DFT results

We ran r²SCAN on CsBr2F11 (I4/mcm, tetragonal) and found that its electrons per atom (filled shells, Cs 5p) is 6.0, its band centre from the valence band top (filled shells, Cs 5p) is -4.89 eV, its electrons per atom (filled shells, Br 4p) is 2.1, its band centre from the valence band top (filled shells, Br 4p) is -7.46 eV, its electrons per atom (filled shells, F 2p) is 5.4 and its band centre from the valence band top (filled shells, F 2p) is -2.95 eV.